{"compound": "Ag2ZnSnS4", "space_group": "I-42m", "method": "HSE06 with spin-orbit coupling where it matters, at 300 K", "conduction-band DOS effective mass from HSE06 [m0]": 0.19}
{"compound": "AgZn3GaS5", "space_group": "P1", "method": "HSE06 with spin-orbit coupling where it matters, at 300 K", "conduction-band DOS effective mass from HSE06 [m0]": 0.21}
{"compound": "ordered MgSe0.2S0.8", "space_group": "I4/mmm", "system": "carriers: electrons", "method": "HSE06 with spin-orbit coupling where it matters, at 300 K", "conduction-band DOS effective mass from HSE06 [m0]": 0.67}